hexagonal ordered Cr<sub>2</sub>In<sub>0.5</sub>Al<sub>0.5</sub>C (P-6m2, #187)
functional: DFT-PBEsol
E<sub>f</sub>: -0.1 eV per atom

triclinic Ti<sub>2</sub>TaSi<sub>5</sub>Ge (P1, #1)
functional: HSE03
DOS within ~0.4 eV of E<sub>F</sub>: 0.259 states/eV per atom
formation energy referenced to the C222 phases of Ti<sub>2</sub>TaGe<sub>6</sub> and Ti<sub>2</sub>TaSi<sub>6</sub>: 9.352 meV/atom

cubic ScNi<sub>2</sub>Al (Fm-3m, #225), Cu dopant on a Ni site (Cu<sub>Ni</sub>), 1-in-16 replacement
functional: DFT-HSE06
DOS within ~0.4 eV of E<sub>F</sub>: 0.423 states/eV per atom

rhombohedral Hf<sub>2</sub>Nb<sub>2</sub>TiC<sub>5</sub> (R3m, #160), Mn dopant on a Ti site (Mn<sub>Ti</sub>), 1-in-4 replacement
functional: DFT-r2SCAN
spin polarization near the Fermi level: 0.04 %

B1 CrN, Sc dopant on a Cr site (Sc<sub>Cr</sub>), 1-in-16 replacement
functional: DFT-PBEsol
remark: not the ground state
DOS within ~0.4 eV of E<sub>F</sub>: 0.936 states/eV per atom
spin polarization near the Fermi level: 49.32 %
net μ<sub>spin</sub> per cell: 29.44 μB
max. atomic spin moment m<sub>s</sub>: 1.846 μB

tetragonal RbCo<sub>2</sub>Se<sub>2</sub> (101) (I4/mmm, #139), 3.7 Å thick
functional: DFT-HSE06
DOS within ~0.2 eV of E<sub>F</sub>: 0.101 states/eV per atom
spin polarization near the Fermi level: -8.34 %
max. atomic spin moment m<sub>s</sub>: 2.072 μB

Sc3ZnO (Pm-3m), neutral Sc vacancy, 40-atom cell
functional: HSE12s
DOS within ~0.4 eV of E<sub>F</sub>: 0.366 states/eV per atom

tetragonal CaPt<sub>2</sub>In<sub>7</sub> (I4/mmm, #139)
functional: r2SCAN+SOC
DOS within ~0.4 eV of E<sub>F</sub>: 0.339 states/eV per atom